Calculated properties

rev-vdW-DF2 run on elementary step *SiClI2 → *SiI2 + *Cl on the Ni/Si-terminated (010) facet of NiSi in the cell setting with b < a < c finished: Cl-Si bond length in the transition state (breaking bond) = 3.07 Å, ν‡ (magnitude of the imaginary frequency, fixed slab) = 18 cm-1, Bader charge on the adsorbate in the transition state (net) = -0.57 e, E_ZPE(TS) − E_ZPE(IS) = -0.02 eV
rev-vdW-DF2 run on SiBrCl(ads) → SiBr(ads) + Cl(ads) on clean Si-terminated ZrSi2(021), axes c < a < b (remark: the saddle is mainly another motion than the bond's breaking) finished: Cl-Si bond length in the transition state (breaking bond) = 2.31 Å, ν‡ (magnitude of the imaginary frequency, fixed slab) = 15 cm-1, Bader charge on the adsorbate in the transition state (net) = -0.46 e, E_ZPE(TS) − E_ZPE(IS) = -0.01 eV